Calculated properties

DFT (r2SCAN) run on molybdenum atom in place of aluminum at the Σ5 [001](310) symmetric tilt grain boundary in L12 Al3Sc, 1 solute atom per 1.06 nm² (remark: not checked against measurements) finished: ΔE_seg for the lowest-energy segregation site, bulk Al3Sc substitutional reference (negative = attractive) = -1.57 eV